| Compound | Space group | Functional | Result |
|---|---|---|---|
| tetragonal MnRhZn2 | I4/mmm, #139 | r2SCAN | reflectance at 450 nm 53 %; reflectance at 550 nm 55 %; reflectance at 633 nm 49 %; reflectance at 650 nm 48 % |
| monoclinic NaLaI4 | P2/m, #10 | r2SCAN+rVV10 | cell volume per atom 41.9 Å3/atom |
| tetragonal manganese borohydride | I41/acd, #142 | r2SCAN | ⟨V_Bader⟩(Mn) 12.0 Å^3; ⟨V_Bader⟩(B) 3.6 Å^3; ⟨V_Bader⟩(H) 8.8 Å^3 |
| hexagonal La2Pd7Al12 | P-6, #174 | r2SCAN | La 5d PDOS at EF (states/eV/La atom) 0.55; La 4f PDOS at EF (states/eV/La atom) 0.041; Pd 4d PDOS at EF (states/eV/Pd atom) 0.13; Al 3p PDOS at EF (states/eV/Al atom) 0.22 |
| triclinic C12H14N4S2 | P-1, #2 | r2SCAN+rVV10 | electron effective mass at 2° from the a axis 1.4 mₑ; me* (3° from c*) 12 mₑ |
| YRhSi3 | I4mm | r2SCAN | worst-axis resistivity scaling figure of merit ρ0 × λ 18.8 ×10⁻¹⁶ Ω m² |
| tetragonal Ru2TiGa | P4/mmm, #123 | r2SCAN | cell volume per atom 13.8 Å3/atom |
| hexagonal Sc4Al3 | P6/mmm, #191 | r2SCAN | number of 3d electrons per scandium atom in filled states 1.9; normalized first moment of the occupied Sc 3d projected density of states about EF -0.95 eV; number of 3p electrons per aluminum atom in filled states 2.5; normalized first moment of the occupied Al 3p projected density of states about EF -2.62 eV |
| CaB2N2H10 | C2 | r2SCAN+rVV10 | Vzz(Ca) -5.20 ×10²¹ V/m²; EFG asymmetry parameter η at the Ca site 0.09; size of the Ca NMR quadrupolar coupling CQ 5.13 MHz; position of the highest-frequency peak in the calcium NQR spectrum 1.10 MHz; Vzz(B) -0.27 ×10²¹ V/m²; EFG asymmetry parameter η at the B site 0.39 |
| trigonal LiGaSnF6 | P312, #149 | r2SCAN | slope of Eg versus pressure -51.3 meV/GPa; theoretical band-gap deformation potential dE_g/d ln V 3.37 eV; theoretical direct band gap deformation potential ∂Eg,dir/∂ln V 1.13 eV; bulk modulus 65.7 GPa |
| monoclinic Ca2NiMnCm2O8 | Cm, #8 | HSE06 | largest absolute value of the integrated magnetization in a Cm atomic sphere 6.40 μB; maximum magnitude of the atomic-sphere moment μ(Mn) 2.65 μB; maximum magnitude of the atomic-sphere moment μ(Ni) 1.65 μB |
| orthorhombic PbDyCuSe3 | Pnma, #62 | r2SCAN | number of 4p electrons per selenium atom in filled states 4.7; occupied Se 4p band centre relative to the VBM -2.76 eV |
| tetragonal BaAuAl2Ge | I4mm, #107 | r2SCAN | mean imaginary part of the interband dielectric function from 800 to 2500 nm 27 |
| cubic LaTa4O12 | Im-3m, #229 | r2SCAN | incompressibility 215 GPa |
| hexagonal LaSc5In3 | P-62m, #189 | r2SCAN | number of 5d electrons per lanthanum atom in filled states 2.7; normalized first moment of the occupied La 5d projected density of states about EF -1.42 eV; number of 4f electrons per lanthanum atom in filled states 0.1; normalized first moment of the occupied La 4f projected density of states about EF -0.86 eV; number of 3d electrons per scandium atom in filled states 1.7; normalized first moment of the occupied Sc 3d projected density of states about EF -1.21 eV |
| rhombohedral BiPa3S8 | R-3m, #166 | r2SCAN+rVV10 | spin contribution to the total magnetic moment with SOC 0.24 μB per formula unit |
| Ti6CO2N3 | C2/m | r2SCAN | volume-specific absorption cross-section σ_abs/V of a small sphere in H₂O (400–700 nm) 40 μm²/μm³; volume-specific absorption cross-section σ_abs/V of a small sphere in H₂O (700–1350 nm) 3.5 μm²/μm³ |
| triclinic C6H7NO5 | P-1, #2 | r2SCAN with spin–orbit coupling | VB spin splitting 0.00 meV; valence-band linear Rashba/Dresselhaus spin-splitting coefficient 0.00 eV Å; energy separation of the spin-split conduction bands 0.00 meV; coefficient α of the linear-in-k spin splitting in the conduction band 0.00 eV Å |
| tetragonal TiNbMoAl | P4mm, #99 | r2SCAN | size of the Nb NMR quadrupolar coupling CQ 7.52 MHz; position of the highest-frequency peak in the niobium NQR spectrum 1.25 MHz; Vzz(Mo) 3.70 ×10²¹ V/m²; EFG asymmetry parameter η at the Mo site 0.00; size of the Mo NMR quadrupolar coupling CQ 1.97 MHz; position of the highest-frequency peak in the molybdenum NQR spectrum 0.590 MHz |
| K2Bi8Se13 | C2/m | r2SCAN+rVV10 | cell volume per atom 29.9 Å3/atom |
| monoclinic Cs2Pr2ZrSe6 | C2/m, #12 | r2SCAN+rVV10 | Vzz(Cs) -10.6 ×10²¹ V/m²; EFG asymmetry parameter η at the Cs site 0.21; size of the Cs NMR quadrupolar coupling CQ 0.876 MHz; position of the highest-frequency peak in the cesium NQR spectrum 0.187 MHz; Vzz(Zr) -0.88 ×10²¹ V/m²; EFG asymmetry parameter η at the Zr site 0.88 |
| Sr3Ga2TaO9 | P-3m1 | r2SCAN | maximum spin moment within an atomic sphere 0.26 μB |
| tetragonal Ba2Au4Ga3Si | P-4m2, #115 | r2SCAN | number of 4p electrons per gallium atom in filled states 2.5; normalized first moment of the occupied Ga 4p projected density of states about EF -2.95 eV; number of 3p electrons per silicon atom in filled states 3.1; normalized first moment of the occupied Si 3p projected density of states about EF -3.03 eV |
| Zn5Al | Amm2 | r2SCAN | nearest-neighbour spacing d(Zn–Zn) 2.58 Å; minimum Zn–Al interatomic distance 2.63 Å |
| triclinic Hf2ON2 | P1, #1 | r2SCAN | number of 5d electrons per hafnium atom in filled states 1.9; occupied Hf 5d band centre relative to the VBM -3.37 eV; number of 2p electrons per oxygen atom in filled states 5.0; occupied O 2p band centre relative to the VBM -4.15 eV; number of 2p electrons per nitrogen atom in filled states 4.2; occupied N 2p band centre relative to the VBM -2.21 eV |
| tetragonal GdBi2O4Cl | P4/mmm, #123 | r2SCAN | valence-band separation Ev1 − Ev2 within the VBM spin channel 0.05 eV |
| orthorhombic ScSbO4 | Cmmm, #65 | r2SCAN shifted to the HSE06 gap | direct absorption onset at α = 1 μm⁻¹ 4.20 eV; theoretical E_onset − Eg 0.75 eV; direct absorption onset at α = 10 μm⁻¹ 6.03 eV; direct absorption coefficient at 589 nm 0.00 per μm; η_max of an ideal 0.5 μm thick solar cell (direct transitions only) 0.0 % |
| KTm2Cu3Se5 | Cmcm | r2SCAN | minimum Cu–Se interatomic distance 2.41 Å; minimum Tm–Se interatomic distance 2.75 Å; minimum K–Se interatomic distance 3.35 Å |
| tetragonal Pd12Cu3Ag | P4/mmm, #123 | r2SCAN | plasma frequency ωp 5.79 eV; rms band velocity at the Fermi level 4.07 ×10⁵ m/s; product of resistivity and mean free path 7.44 ×10⁻¹⁶ Ω m²; lowest plasma frequency ωp 5.69 eV; maximum plasma frequency 5.85 eV; best-axis ρλ 7.33 ×10⁻¹⁶ Ω m² |
| orthorhombic Cu(PF6)F | Imma, #74 | HSE06 | theoretical E_gap 5.08 eV |
| Ba2RhAs | Amm2 | r2SCAN+rVV10 | N(EF) 0.17 per eV per atom |
| orthorhombic Pt6Cu5As | Immm, #71 | r2SCAN | E_form -0.20 eV atom⁻¹ |